Simulation summary

## Bi2PN (P1)
r2SCAN+rVV10 results
ρ: 7.54 g/cc
formation energy with respect to competing phases: 82 meV per atom
crystal binding energy relative to isolated atoms: 3.46 eV atom⁻¹
DOS at the Fermi level: 0.10 per eV per atom

## Au2TaF3 (C2/c)
r2SCAN results
mean atomic volume: 16.3 Å³ per atom

## LiBa3RuMoO9 (P-3m1)
r2SCAN+U+rVV10 results
ρ: 6.14 g/cc
formation energy with respect to competing phases: -14 meV per atom

## hafnium nitride(01-18) surface (R-3m)
r2SCAN results
E_vac − E_F: 3.62 eV
experiment: HfN (Fm-3m): work function = 3.7 eV

## La2CuSiN4 (C2/m)
r2SCAN results
ρ: 6.01 g/cc
formation energy with respect to competing phases: 160 meV per atom
crystal binding energy relative to isolated atoms: 5.54 eV atom⁻¹

## BiNiO2F (Cm)
HSE06 results
calculated VBM–CBM gap: 3.18 eV

## Ca2PdZrO6 (P21/m)
PET-MAD, harmonic, on a structure that the potential relaxed and DFT didn't results
wavenumber of the lowest-lying q = 0 optical phonon computed with an ML potential (negative for an unstable mode): 80 cm^-1
highest zone-centre mode wavenumber from an ML force field neglecting LO/TO splitting: 653 cm^-1
lowest phonon frequency at cell-doubling wavevectors from a machine-learning potential (negative if imaginary): 38 cm^-1
largest imaginary phonon frequency from a machine-learning potential (given as negative, 0 if none): 0 cm^-1
phonon ω_max (MLIP): 672 cm^-1
⟨ω_ph⟩ (ML potential): 350 cm^-1

## CuGaCrO4 (Imma)
r2SCAN+U results
formation enthalpy: -1.85 eV atom⁻¹

## MgAl2Se4 (P-3m1)
HSE06 results
calculated smallest direct band-gap energy E_g,dir: 2.09 eV
calculated band-gap energy (incl. SOC): 1.95 eV

## Li2Fe(O2)(PO4) (P21/m)
r2SCAN+U results
ρ: 3.30 g/cc

## barium hexaferrite (P63/mmc), transition: Curie
HSE06 fit to orders results
MFA Curie temperature from a fit to magnetic orderings calculated with HSE06: 873 K
Curie–Weiss temperature Θ_CW from a spin-model fit to HSE06 energies of magnetic orders: -948 K
HSE06 spin-wave bandwidth from exchange constants fitted to magnetic orderings: 130 meV
spin-wave stiffness constant from a fit to HSE06 energies of magnetic configurations: 441 meV Å²

## Y5V2O12 (P-1)
r2SCAN+U results
calculated VBM–CBM gap: 1.05 eV

## FeNb5O14 (P1)
r2SCAN results
formation enthalpy: -2.73 eV atom⁻¹

## Zn3BN3 (P63/m)
r2SCAN results
ρ: 4.86 g/cc
formation energy with respect to competing phases: 46 meV per atom
crystal binding energy relative to isolated atoms: 3.94 eV atom⁻¹

## Cu4GeO4 (P42/n)
r2SCAN results
mean atomic volume: 12.1 Å³ per atom

## NiSe4 (R-3)
r2SCAN+rVV10 results
magnetic moment per atom: 0.00 μB/atom

## Ni3Pt4 (Immm)
r2SCAN results
formation enthalpy: -0.11 eV atom⁻¹

## Ti8Co2CuC8 (P4/nmm)
r2SCAN results
ρ: 5.56 g/cc
formation energy with respect to competing phases: 34 meV per atom
crystal binding energy relative to isolated atoms: 6.67 eV atom⁻¹
DOS at the Fermi level: 0.17 per eV per atom

## YNiTiS5 (P3)
r2SCAN+rVV10 results
ρ: 3.70 g/cc
formation energy with respect to competing phases: 82 meV per atom
crystal binding energy relative to isolated atoms: 5.09 eV atom⁻¹
DOS at the Fermi level: 0.19 per eV per atom

## LiBa3RuNb4O15 (Pmc21)
r2SCAN results
ρ: 5.87 g/cc
formation energy with respect to competing phases: 45 meV per atom
crystal binding energy relative to isolated atoms: 6.27 eV atom⁻¹
DOS at the Fermi level: 0.03 per eV per atom

## Mn4N3 (P21)
r2SCAN results
calculated VBM–CBM gap: 0.00 eV

## CoRhSi (Cmcm)
r2SCAN results
mean atomic volume: 12.1 Å³ per atom

## Rb3Ni2Cl9 (P2/c)
r2SCAN results
largest atomic magnetic moment: 0.89 Bohr magnetons
spontaneous magnetization: 0.06 T
min(E_non-FM) − E_FM: 2.3 meV per magnetic atom

## V5NiIn2 (I4/mcm)
r2SCAN results
mean atomic volume: 15.7 Å³ per atom